Calculated properties

1. SiO2(101) (α-cristobalite, 4.9 single silanols/nm²), band of the Si-O stretch of OH bonded to Si (mixed with the bend of OH bonded to Si; motion of the slab's own bonds; the lower in wavenumber of 2 such; 2 modes per cell) at the reacting site after the step O-H* + MoOCl4 → O-MoOCl3* + HCl, simulation cell of 1.6 nm²: r2SCAN+rVV10 (remark: the product may have lower forms; less sure, as it couples to atoms that were held) relative contribution of the named vibration to the band 47 %